DFT results

Compound; Space group; Case; Method; Remark; CBM effective mass [m_e]
Hf2ZrSiO8; Pm; in the Hf2ZrTiO8 lattice; DFT-PBEsol; -; 1.25
NaCu7O4; C2/m; -; DFT-PBEsol; -; 1.85
wolframite InTaO4; P2/c; +0.5% biaxial strain in the (001) plane; DFT (r2SCAN); -; 1.04
C3H6N8; P-1; at p = 1 GPa; HSE06+D3(BJ); -; 3.95
Hg2Zn3Se3Te2; Cm; -; DFT (r2SCAN); -; 0.05
ZnAl2O4 spinel; Fd-3m; +1.5% shear strain between [001] and [110]; hybrid DFT (HSE06); -; 0.37
CaSrO4; C2/m; at p = 12 GPa; DFT (r2SCAN); -; 0.62
Sc4S2TeSeCl4; Cm; -; DFT (LDA); doubtful; 1.11
Sn4GeTe5; I4; -; DFT (r2SCAN); -; 0.17
BaSr2Cd3O6; C2; -; DFT (r2SCAN); -; 0.38
CTe2; Pbcn; at 1 GPa; rVV10; doubtful: the gap is so narrow that the bands may be inverted; 0.48
C9H6AuClN3PS3; P-1; -; DFT (LDA); doubtful; 6.05